Computed values

Hf3Zr3AuSb2 (P-62m), (10-10)-oriented surface, 6.7 Å film; HSE06 (remark: doubtful: it includes the strain energy of another functional's geometry); surface energy: 1.9 J/m2
TiV2Cr (P4/mmm), (110)-oriented surface, 6.2 Å film; r2SCAN+rVV10; surface energy: 2.7 J/m2
LaPtAlSi2 (I4mm), (100)-oriented surface, 10.9 Å film; r2SCAN+SOC; surface energy: 1.1 J/m2
AgCu6 (Immm), (010) surface, 8.7 Å film; r2SCAN; surface energy: 1.6 J/m2
ZrIrP (P-62m), (10-10)-oriented surface, 16.6 Å film; HSE06 (remark: doubtful: it includes the strain energy of another functional's geometry); surface energy: 2.2 J/m2
CaMg3Cu3 (P63/m), (0001)-oriented surface, 6.3 Å film; r2SCAN; surface energy: 1.0 J/m2
Sc6Ir5Pt (Cmmm), (010) surface, 13.3 Å film; HISS (remark: doubtful: it includes the strain energy of another functional's geometry); surface energy: 2.4 J/m2
Ca2Pt2In (C2/c), (100)-oriented surface, 4.8 Å film; BEEF-vdW (remark: doubtful: it includes the strain energy of another functional's geometry); surface energy: 0.9 J/m2